Simulation summary

r²SCAN predicts that tetragonal C1 Co2 Mn1 Sn1 [P4/mmm] has a density of states within about 0.4 eV of the Fermi energy of 0.563 states/eV per atom, a degree of spin polarisation around EF of -33.97 % and a highest spin moment of any atom of 2.758 μB.